First-principles data

| compound | symmetry | system | theory | remark | result |
|---|---|---|---|---|---|
| amorphous In-Zn oxide (In:Zn = 1:1) | - | O atom (bonded to 4 In; 2.95 Å from the defect) at an O vacancy holding two H (charge 0; as two H on metals; the missing O was bonded to 2 In and 2 Zn; nearest metals Zn at 2.0 Å, In at 2.1 Å, Zn at 2.5 Å, In at 2.7 Å and In at 3.4 Å) | LAK on r²SCAN geometries | such values missed their lab check; a learned potential made the glass; the structure isn't a minimum in HSE06 | quadrupole coupling C_Q of ¹⁷O -1.75 MHz |
| a single In adatom on Si(111), with one F on each top Si atom | - | - | r²SCAN+rVV10 | this method missed its lab check on metal adatoms; may depend on the cell and k-mesh; an idealized termination | adsorption energy from the free atom (negative if bound) -1.673 eV |
| chd adsorbed on Rh(111) precovered with 1.9 (MeCp) per nm² | - | 1.57 nm² cell, chd: 1,3-cyclohexadiene | rev-vdW-DF2 | this method missed its lab check on clean surfaces | adsorption energy (negative if bound) -2.15 eV |
| amorphous indium gallium oxide (In:Ga = 1:2 in atomic ratio) with interstitial oxygen | - | -1 charge state, O coordinated by two Ga (1.95, 2.10 Å) and one In (2.28 Å) | r2SCAN | a learned potential made the glass | Bader charge of that O -0.87 e |
| 1T-HfS2 | P-3m1 | Pt on Hf's site | r²SCAN+rVV10 with HSE06 band edges | a charge may not be stable | lowest stable charge -2 e |
| hydroxylated α-Al$_2$O$_3$(0001) (15.3 bridging OH/nm²) | - | band of the wag of CH2 bonded to two C (one mode per cell) at the reacting site after the step Ru(chd)(CO)3 → Ru(chd)(CO)2* + CO (chd = 1,3-cyclohexadiene), 1.4 nm² surface cell | r²SCAN+rVV10 | such values missed their lab check in r2SCAN+rVV10; the product may have lower forms | harmonic wavenumber 1335 cm-1 |
| monoclinic hafnium(IV) oxide | - | $\mathrm{V_{O}}$-$\mathrm{Sr_{Hf}}$, charge -2, on the O site with 3 Hf at 2.04 to 2.14 Å, atom: O with 2 Hf at 1.95 to 2.04 Å and 1 Sr at 2.28 Å, 2.3 Å from the defect | r2SCAN | the vacancy's electrons may be shared out unevenly | Bader charge of O (ground state) -1.29 e; change in the Bader charge of O (from the perfect crystal) 0.00 e |
| Al$_3$N$_4$Y | Cm, No. 8 | $\mathrm{Ag_{Al}}$ defect, ordered alloy, Wyckoff position 2a, coordinated by 4 N at an average distance of 1.96 Å | r2SCAN | - | Bader charge of the Ag atom (defect charge +4) 0.47 e; Bader charge of the Ag atom (defect charge +3) 0.35 e; Bader charge of the Ag atom (defect charge 0) 0.47 e; Bader charge of the Ag atom (defect charge -1) 0.42 e; Bader charge of the Ag atom (defect charge -2) 0.26 e |
| Ru(10-10) whose terrace holds 9.8 F atoms per nm² | - | etch step *RuO2 + *F → RuO2F(g) (the Ru is an adatom, and takes F from the terrace), 0.92 nm² supercell | r²SCAN+rVV10 | not checked against measurements; r2SCAN+rVV10's magnetism here may be an artefact; the open-shell product is less sure | reaction energy (to the separated products) 4.67 eV; desorption energy of the gaseous product 4.64 eV; desorption energy of the gaseous product (from its lowest adsorbed form found) 4.95 eV |
| the reaction CC(O)CO* → CC(C)O* + O* on Ir(100) | - | - | optB88-vdW//rev-vdW-DF2 | not checked against measurements | reaction energy (each species adsorbed separately) 0.34 eV |
| Ni_3 on F-terminated TiN(111), F filling every site of the next N layer | - | most stable of the structures adsorbed flat | r²SCAN+rVV10 | an idealized termination | shortest Ni-Ni distance within the cluster 2.20 Å; shortest distance to a surface F atom 2.03 Å; net Bader charge on the cluster 0.81 e; net Hirshfeld spin moment on the cluster 3.0 μB; adhesion energy against the free cluster frozen in this shape (positive if bound) 1.16 eV |
| W-on-Ga substitutional defect near the amorphous Al$_2$O$_3$/amorphous InGa$_3$Zn$_2$O$_8$ heterointerface | - | 0.6 Å from interface 1 in a-InGa$_3$Zn$_2$O$_8$, coordinated by 4 O | HSE06 | one site in one model; one charge is only metastable; the glass itself may hold the carrier; includes a wider rearrangement of the stack; a lower state of another sort isn't counted; not converged with the cell's size; includes rebonding | vertical level above valence band of amorphous InGa3Zn2O8 (charge +2 to +3) 1.72 eV; relaxation energy after the vertical transition (charge +2 to +3) 1.79 eV; mass-weighted displacement ΔQ between the charge states (+3/+2) 7.3 amu^½ Å |